{"compound": "rhombohedral Al4 La1 Ni1 Pt2", "space_group": "R3̄m", "method": "r²SCAN", "permittivity at 633 nm (ε1)": -2.4, "permittivity at 633 nm (ε2)": 11}